| formula | system | method | remark | result |
|---|---|---|---|---|
| single N-for-O substitution in a low-density model of amorphous InGaZnO4 at 5.53 g/cm³ | fourfold O site in the pristine host with Ga at 1.90 Å and In at 2.25, 2.25 and 2.32 Å, E_F = E_C, ½N2 and ½O2 as references | DD-PBE0 | a learned potential made the glass; not checked against measurements, and a related check on crystals missed; one site in one model | energy of formation for charge state +1 5.99 eV; energy of formation for charge state -1 3.56 eV |
| molecular N2 interstitial defect in a-Ga2O3 | avg. of sites next to voids, E_C − E_F = 0, ref. N2(g) | HSE06 (relaxed in HSE06) | a learned potential made the glass; not checked against measurements; without dispersion | energy of formation for charge state 0 1.13 eV |